Within RPBE//rev-vdW-DF2, AlH3(N(CH3)3) adsorbed on Al/Ni-terminated NiAl(110) precovered with 2.1 PF3 per nm² (0.94 nm² cell) (remark: the same calculation in rev-vdW-DF2 missed its lab check on clean surfaces) is found to have an adsorption energy (negative if bound) of -0.96 eV and a change in adsorption energy from the clean surface (positive if weaker) of 0.09 eV.
PtF<sub>4</sub> on the (111) surface of platinum was studied in r²SCAN+rVV10//rev-vdW-DF2 (remark: the same calculation in rev-vdW-DF2 missed its lab check), where its adsorption energy (negative if bound) equals -3.36 eV and its formation energy (against Pt(s), HF(g) and H2(g)) equals 2.56 eV.
Within RPBE//rev-vdW-DF2, Ru(C2H5)Cp(CO)2 adsorbed on Ru(0001) precovered with 7.5 O per nm² (1.59 nm² cell) (remark: the same calculation in rev-vdW-DF2 missed its lab check on clean surfaces; an adsorbed state may be short-lived) is found to have an adsorption energy (negative if bound) of 0.30 eV and a change in adsorption energy from the clean surface (positive if weaker) of 0.65 eV.
Within rev-vdW-DF2, PH3 adsorbed on bare Re(0001) (coverage 0.95 per nm², intact) (remark: the same calculation in r2SCAN+rVV10 missed its lab check; at best metastable, as a reacted form is lower in r2SCAN+rVV10) is found to have an adsorption energy (negative if bound) of -1.48 eV.